First-principles data

Within PBEsol, AlGaPAs (Pmc21) (at 1 GPa) is found to have a volume per atom of 21 Å^3/atom.
Pb6 S3 Se1 Te2 (C2/m, #12) was studied in PET-OMAD-S (machine-learned potential), where its volume per atom equals 29 Å^3/atom.
Within PBE, O3 Sr1 Ti1 (Amm2, #38) (+3% uniaxial strain along [001], other dimensions held) is found to have a total (electronic + ionic) dielectric constant of 110. Experimentally, unstrained O3 Sr1 Ti1 (Pm-3m) has a static permittivity of 300 (microwave).
Within GLLB-SC, a sheet of BiNbS2Se2 is found to have a calculated lowest direct bandgap of 0.616 eV.